Simulation summary

formula	symmetry	method	states at the Fermi level [per eV per atom]
tetragonal ScMnCu₄In₂	P4/mmm	r2SCAN meta-GGA	0.32
La3TeS2	P-3m1	r²SCAN+rVV10	0.54